First-principles data

Sr2CoTaO6 in C2/m / r2SCAN+U / zz component of the Ta electric-field-gradient tensor in its principal axis system: 0.015 ×10²¹ V/m²
Ir$_{4}$MgSn$_{6}$ in I$\bar{4}$2m, 193Ir Mössbauer spectroscopy / r²SCAN / quadrupolar splitting for Ir: 0.66 mm/s / zz component of the Ir electric-field-gradient tensor in its principal axis system: 4.15 ×10²¹ V/m² / iridium electric field gradient (EFG) asymmetry parameter: 0.43
Zr8Co2IrCu in C222 / r²SCAN / zz component of the Ir electric-field-gradient tensor in its principal axis system: -23.1 ×10²¹ V/m² / iridium electric field gradient (EFG) asymmetry parameter: 0.50 / magnitude of e²qQ/h at the Ir site: 455 MHz / highest nuclear quadrupole resonance frequency of iridium: 237 MHz / copper electric field gradient (EFG) asymmetry parameter: 0.01
Ca3Ir2Ga3 in Pnma, 193Ir Mössbauer spectrum / r²SCAN / quadrupolar splitting for Ir: -2.10 mm/s / zz component of the Ir electric-field-gradient tensor in its principal axis system: -13.0 ×10²¹ V/m² / iridium electric field gradient (EFG) asymmetry parameter: 0.55
GdLa$_{3}$O in Pm$\bar{3}$m / r2SCAN+rVV10 / lowest plasmon excitation energy: 10.59 eV
AuCu$_{2}$Hf$_{3}$ in P4mm, 197Au Mössbauer spectroscopy / r²SCAN / quadrupolar splitting for Au: -1.23 mm/s / zz component of the Au electric-field-gradient tensor in its principal axis system: -11.6 ×10²¹ V/m² / gold electric field gradient (EFG) asymmetry parameter: 0.00
AuTi$_{2}$V in P4/mmm / r2SCAN with spin–orbit coupling / Ti orbital magnetic moment (spin quantization axis along c): 0.012 μ_B
F$_{9}$Ir$_{2}$Pd in P321, 193Ir Mössbauer spectroscopy / r²SCAN / quadrupolar splitting for Ir: 2.45 mm/s / zz component of the Ir electric-field-gradient tensor in its principal axis system: 15.9 ×10²¹ V/m² / iridium electric field gradient (EFG) asymmetry parameter: 0.00
lanthanum chromium oxide in Pnma / r2SCAN with spin–orbit coupling / Cr orbital magnetic moment (spin quantization axis along a): -0.022 μ_B
BaAuSe3 in P21/m, holes / r2SCAN with spin–orbit coupling (remark: The undoped crystal's own electrons and holes change the coefficient by 10 μV/K or more up to 10²¹ per cm³ at 300 K, up to 10²¹ at 600 K and up to 10²¹ at 900 K, and the second set's often at heavier doping and lower temperature too. Those values, of which some even have their sign reversed, hang on the overlap, and on giving electrons and holes the same relaxation time. r2SCAN can close a real gap. HSE06 gives these bands no gap) / 300 K Seebeck coefficient when doped to 1e+20 carriers per cubic centimeter: 0 μV/K / 300 K Seebeck coefficient when doped to 1e+21 carriers per cubic centimeter: -3 μV/K
Pt$_{5}$Rh$_{4}$V$_{4}$ in I4/m / r²SCAN / vanadium electric field gradient (EFG) asymmetry parameter: 0.18
BIrRu$_{2}$Y in P4/mmm / r²SCAN / zz component of the Ir electric-field-gradient tensor in its principal axis system: -24.5 ×10²¹ V/m² / iridium electric field gradient (EFG) asymmetry parameter: 0.00 / magnitude of e²qQ/h at the Ir site: 483 MHz / highest nuclear quadrupole resonance frequency of iridium: 242 MHz / zz component of the B electric-field-gradient tensor in its principal axis system: -0.13 ×10²¹ V/m²